Q: What does DFT (LDA) give for HfO2:(Ca,Nb) in the polar Pca2₁ phase, on 3.12% and 6.25% of cation sites respectively (zero stress, single Hf29Nb2CaO64 SQS, homogeneous polarization switching via Pbcm, O ions crossing the cation planes) (remark: not checked against measurements)?
A: The activation barrier for ferroelectric switching is 156.9 meV per formula unit, the energy difference between the reversed and initial states at fixed dopant positions is -0.4 meV per formula unit and the half the switched polarization along c is 67.0 μC cm⁻².

Task: estimate the RPBE on r²SCAN geometries result for vacancy-assisted Ca migration in titanium disilicide (Fddd, orthorhombic) (replacing silicon, with a silicon-site vacancy as its partner, axes labelled in order of increasing length a, b, c) (remark: not checked against measurements; activation energies built on it missed their lab check).
Answer: E_m along [1-10] 1.70 eV, upper bound on the 3D migration barrier 1.76 eV and highest saddle-point energy for solute jumps, relative to the most stable solute–vacancy pair 1.70 eV

Task: estimate the r²SCAN+rVV10 on rev-vdW-DF2 geometries result for an ordered monolayer of the thiol C8H18S (R-SH → RS* + ½ H2, R = octyl) on bare tetragonal W2N(001), of the β-Mo2N type (3.64 molecules per nm², 2 per cell) (remark: not checked against measurements; the uncoated surface has a lower, rebuilt form).
Answer: reaction energy per molecule relative to the uncoated surface and gas-phase molecules (negative = favorable) -2.97 eV

Task: estimate the rev-vdW-DF2 result for an ordered monolayer of the silanetriol C6H8O3Si (O-H* + R-Si(OH)3 → O-Si(OH)2R* + H2O, R = phenyl) on hexagonal 4H-SiC(0001) with one OH per top-layer Si (molecular coverage 4.88 nm⁻², 2 per periodic cell) (remark: on the hexagonally stacked one of this polytype's two terraces; the silanes aren't cross-linked).
Answer: mean number of adsorbate–substrate bonds 1 per molecule and average Si–O bond length (molecule–surface) 1.68 Å

Task: estimate the transition-state theory on PBE0-D3(BJ) on r²SCAN+rVV10 geometries result for one H2 molecule in amorphous phase of ZrSiO4 (remark: not checked against measurements; a learned potential made the glass; uncertain by an order of magnitude or more; a real film may be far more permeable).
Answer: common logarithm of the infinite-dilution permeability in mol m⁻¹ s⁻¹ Pa⁻¹ at T = 25 °C (median of 5 supercells) -29.9, common logarithm of the infinite-dilution permeability in mol m⁻¹ s⁻¹ Pa⁻¹ at T = 200 °C (median of 5 supercells) -23.7, common logarithm of the infinite-dilution permeability in mol m⁻¹ s⁻¹ Pa⁻¹ at T = 400 °C (median of 5 supercells) -20.6 and common logarithm of the infinite-dilution permeability in mol m⁻¹ s⁻¹ Pa⁻¹ at T = 900 °C (median of 5 supercells) -17.3

Q: What does RPBE at r²SCAN's lattice give for the In-N pair (In_{Sn}–N_{O}) in alpha-tin monoxide (P4/nmm, tetragonal) (charge 0, Cs symmetry, local vibrational mode: the 2nd highest of 2) (remark: its lab check passed, but had no case like this)?
A: The harmonic vibrational wavenumber is 553 cm⁻¹.

Q: What does DFT (r2SCAN) give for a Ga atom (bonded to 4 O at 1.80 to 1.88 Å) (the lower in coupling of 2 such) in Ga-Zn-O in the amorphous phase (Ga:Zn at. ratio 1:1) (pristine, quenched model 7) (remark: such values missed their lab check; a learned potential made the glass)?
A: The ⁷¹Ga quadrupolar coupling constant C_Q is -19.3 MHz and the quadrupolar asymmetry is 0.75.

Task: estimate the DFT (PBEsol) result for P substituting for Si at the coincidence interface of C54 TiSi2(001) with N-terminated TiN(111) (one solute atom per 1.38 nm², matched at 7:19 surface cells, rotated by 4.2°, TiN strained by -3.1% and -3.6%, with a the shortest axis and c the longest) (remark: not checked against measurements; an idealized interface, with no sites tried inside the TiN; may depend strongly on the coverage).
Answer: E_seg at the most stable segregation site, relative to a substitutional site in bulk TiSi2 (negative if bound) 0.11 eV